Computed values

Crystal	Space group	System	Theory	Remark	E_form [eV]
intermetallic HfAgZn14	Amm2	neutral missing Zn atom (v(Zn)) (next to 12 Zn), 32-atom supercell, referenced to the pure elements	r2SCAN	-	0.54
ordered PbS0.25Se0.75	Pmm2	neutral Cu interstitial defect (Cu(i)), 32-atom supercell, referenced to the pure elements	r2SCAN+rVV10+SOC	doubtful: it includes the strain energy of another functional's geometry	1.00
Sc2GaAl2N5 (scandium gallium aluminum nitride)	R-3m	neutral Al on the Ga site (Al(Ga)), 40-atom supercell, referenced to the pure elements	r2SCAN+D3(BJ)	-	-2.42
intermetallic MgScZn3	P21/m	neutral Mg on the Zn site (Mg(Zn)) (3-fold site), 40-atom supercell, referenced to the pure elements	PET-OMAD-S (machine-learned potential)	-	0.78